Calculated properties

formula & space group & functional & band gap of the r2SCAN run from which G0W0 starts [eV] \\
\hline
Mg2GeSiN4 & Pmn21 & derived from DFT (r²SCAN) & 3.10 \\
Li$_2$SnTe$_3$ & Cc & derived from DFT (r²SCAN) & 1.19 \\
Cu$_3$SiO$_4$ & I$\bar{4}$2m & DFT (r²SCAN) & 0.11 \\
CsCuO & Cmcm & derived from DFT (r²SCAN) & 1.32 \\
Cd$_3$TeS$_2$ & Fdd2 & derived from DFT (r²SCAN) & 1.19 \\
gallium(III) sulfide & R$\bar{3}$c & derived from DFT (r²SCAN) & 1.10 \\
Ga$_2$GeO$_5$ & Pnnm & derived from DFT (r²SCAN) & 3.31 \\
AgCdGaS$_3$ & Cm & derived from DFT (r²SCAN) & 0.89 \\
InO(OH) & Pmn21 & derived from DFT (r²SCAN) & 2.55 \\
Cu$_2$B$_2$Te$_3$S & C2 & derived from DFT (r²SCAN) & 1.09 \\
magnesium germanium phosphide & I$\bar{4}$2d & derived from DFT (r²SCAN) & 1.74 \\
FeZrSbO$_6$ & P4$_2$nm & DFT (r²SCAN) & 1.79 \\
SnIrTe & P2$_1$/c & derived from DFT (r²SCAN) & 0.65 \\
Cd2Si2As3P & C2 & derived from DFT (r²SCAN) & 1.38 \\
rhombohedral indium oxide & - & derived from DFT (r²SCAN) & 1.85 \\
Cs$_3$InO$_3$ & P2$_1$/c & derived from DFT (r²SCAN) & 2.79 \\
Ag2B2TeSe3 & C2 & derived from DFT (r²SCAN) & 1.74 \\
palmierite-type Ba$_3$Nb$_2$O$_8$ & - & derived from DFT (r²SCAN) & 5.27 \\